Relaxed structures from a DFT study of a free-standing 3.96 nm thick (0001) film of Co (P63/mmc); 20 atomic layers

They can include metastable forms, forms that only their symmetry keeps from distorting, and reference structures, such as a clean host or a free molecule. Many lattices were held, and may come from another functional.

A film (20 Co atoms, net moment 31 μB), relaxed in PBEsol:
20
Lattice="2.454 0 0 1.227 2.1252 0 0 0 52.6" pbc="T T F"
Co 2.454 1.417 7.507
Co 1.227 0.708 9.434
Co 2.454 1.417 11.446
Co 1.227 0.708 13.417
Co 2.454 1.417 15.404
Co 1.227 0.708 17.384
Co 2.454 1.417 19.366
Co 1.227 0.708 21.347
Co 2.454 1.417 23.328
Co 1.227 0.708 25.309
Co 2.454 1.417 27.291
Co 1.227 0.708 29.272
Co 2.454 1.417 31.253
Co 1.227 0.708 33.234
Co 2.454 1.417 35.216
Co 1.227 0.708 37.196
Co 2.454 1.417 39.183
Co 1.227 0.708 41.154
Co 2.454 1.417 43.166
Co 1.227 0.708 45.093

A film (20 Co atoms, net moment 31.6 μB), relaxed in PBEsol:
20
Lattice="2.454 0 0 1.227 2.1252 0 0 0 52.6" pbc="T T F"
Co 2.454 1.417 7.509
Co 1.227 0.708 9.434
Co 2.454 1.417 11.447
Co 1.227 0.708 13.415
Co 2.454 1.417 15.403
Co 1.227 0.708 17.383
Co 2.454 1.417 19.365
Co 1.227 0.708 21.347
Co 2.454 1.417 23.328
Co 1.227 0.708 25.309
Co 2.454 1.417 27.291
Co 1.227 0.708 29.272
Co 2.454 1.417 31.253
Co 1.227 0.708 33.235
Co 2.454 1.417 35.217
Co 1.227 0.708 37.197
Co 2.454 1.417 39.185
Co 1.227 0.708 41.153
Co 2.454 1.417 43.166
Co 1.227 0.708 45.091
